Computed values

[HSE06 hybrid DFT] MgCdSeS (P3m1): computed minimum direct energy gap = 2.42 eV, computed E_g (with SOC) = 2.29 eV
[r2SCAN meta-GGA] Sc4InN3 (P63/mmc): specific surface energy of the easiest face in its most favourable termination = 1.04 J/m², work function Φ for the most stable facet and termination = 4.36 eV
[rev-vdW-DF2] InGaTe (P21/m): D_calc = 6.03 g cm⁻³, signed distance to the hull of all other phases (positive above) = 41 meV per atom, total density of states (TDOS) at E_F = 0.21 per eV per atom
[r2SCANh] Sc17OsMo3O36 (P1) (remark: the magnetic order is undecided): max. atomic moment = 1.35 μB, volume magnetization μ_0M = 0.02 T
[r2SCAN meta-GGA] Sr3B2S6 (C2/c): net magnetization = 0.00 μB per atom
[r2SCAN meta-GGA] A15 Nb3Ir: incompressibility = 234 GPa
[r2SCAN+rVV10] half-Heusler YPtSb (100) (remark: may be polar): surface formation energy = 1.49 J/m²
[r2SCAN+rVV10] SrPdBi2 (P4/nmm): net magnetization = 0.00 μB per atom
[r2SCANh] Mg16TeSe8S7 (I-42m): computed band gap E_g = 3.68 eV
[r2SCAN, against HSE06's band edges] La3Ga5O12 (Ia-3d), Pt on Ga's site: donor level below the CBM = 1.40 eV, acceptor level above the VBM = 3.66 eV, depth of the deepest CTL from the closest band edge = 1.40 eV
[GGA-PBEsol] Ni3B (021) (Pnma), non-spin-polarized: electron work function = 5.07 eV
[r2SCAN+rVV10] GeNbTe6 (C2/m): degree of elongation of the equilibrium particle shape = 1.33, degree of flatness of the equilibrium particle shape = 1.73, area fraction of the dominant facet family in the Wulff shape = 29 %, average surface energy of the equilibrium crystal shape = 0.29 J/m², E_form (5 nm NP) = -0.155 eV/atom, sphericity of the equilibrium crystal shape = 0.83
[r2SCAN meta-GGA] cubic pyrochlore Ca2Nb2O7: depth of the in-gap state of the self-trapped hole = 1.17 eV, hole self-trapping energy = 0.424 eV
[r2SCAN meta-GGA] GaCrO3 (R32): V/N = 9.7 Å3/atom
[r2SCAN meta-GGA] Pt8Ga (I4/mmm): net magnetization = 0.00 μB per atom
[r2SCAN meta-GGA] Pr3AlN (Pm-3m): V/N = 25.7 Å3/atom